Ru(0001), with a full layer of H in fcc hollows versus methylated amorphous SiO2 (a model of SiOCH), with 2.8 Si-CH3 and 1.4 OH per nm², initial uptake of bis(ethylcyclopentadienyl)ruthenium with no inhibitor, precursor at 10 Pa / transition-state theory on rev-vdW-DF2//r2SCAN+rVV10 (no better than guessing on published processes) (remark: this method missed its lab check on sticking probabilities; first steps on ideal surfaces, not a film's selectivity; one patch of a glass that a learned potential made; the slab may have a lower form; this approach missed its lab check on selectivity; uptake on H-covered Ru may be too high; uptake on SiOCH may be too high) / log10 of the uptake rate on H-covered Ru over that on SiOCH (250 °C): 4.6 / log10 of the uptake rate on H-covered Ru over that on SiOCH (350 °C): 3.2